Computed values

An arsenic vacancy adjacent to antisite gallium on the arsenic sublattice in GaAs was studied in r2SCAN (remark: Ga_As–v_As(-3) can rearrange into a lower defect; Ga_As–v_As can rearrange into a lower defect), where its trap level Et − Ev (-/3-) equals 0.97 eV. Within r2SCAN with HSE06 band edges, substitutional nitrogen on the oxygen site in cubic Y2(CO3)3 (space group I2_13, cubic) (Wyckoff position 24c at (0.0, 0.37, 0.27)) is found to have a trap level Et − Ev (0/-) of 3.21 eV and a trap depth Ec − Et (0/-) of 4.52 eV. The fluorine interstitial adjacent to substitutional aluminum on the silicon site in alpha-quartz SiO2 was studied in PBE0 (remark: Al_Si–F_i(0) can rearrange into a lower defect; Al_Si–F_i can rearrange into a lower defect), where its trap level Et − Ev (+/0) equals 0.48 eV and its trap level Et − Ev (0/-) equals 2.80 eV. Within HSE06, an osmium vacancy in hexagonal LiMg4Os2H13 (space group P6_3/mmc, hexagonal) (remark: further charges may be stable) is found to have a trap level Et − Ev (2+/0) of 2.49 eV, a trap depth Ec − Et (2+/0) of 2.10 eV, a trap level Et − Ev (0/2-) of 3.36 eV and a trap depth Ec − Et (0/2-) of 1.23 eV.